First-principles data

Compound & Method & Remark & log10 k$_{fwd}$ (s⁻¹) at 200 °C & log10 k$_{fwd}$ (s⁻¹) at 300 °C & log10 k$_{fwd}$ (s⁻¹) at 400 °C & Common logarithm of the rate constant of the back reaction in s⁻¹ per site, at 300 °C and unit coverages \\
\hline
elementary step Rh(CH$_3$)(CO)$_2$* + * → Rh(CO)$_2$* + CH$_3$* on Rh(100) & harmonic transition-state theory on optB88-vdW//rev-vdW-DF2 & the same calculation in rev-vdW-DF2 missed its lab check on barriers & 12.5 & 12.5 & 12.5 & 10.6 \\